DFT results

transition-state theory on HSE06-D3(BJ)//r2SCAN+rVV10 gives the reaction O-H* + BCl3 + NMe3 → O-BCl2* + NMe3·HCl (first ligand exchange) on (101) surface of α-cristobalite SiO2 with 4.9 Q³ silanols per nm² (1.63 nm² cell) (remark: r2SCAN+rVV10 missed its lab check on barriers; a higher saddle may lie on the way; other bonds change too) a log10 k for the surface reaction of the adsorbed reactant (k in s⁻¹, 100 °C) of 3.6, a log10 k for the surface reaction of the adsorbed reactant (k in s⁻¹, 200 °C) of 5.9, a log10 k for the surface reaction of the adsorbed reactant (k in s⁻¹, 300 °C) of 7.4 and a log10 k for the surface reaction of the adsorbed reactant (k in s⁻¹, 400 °C) of 8.5.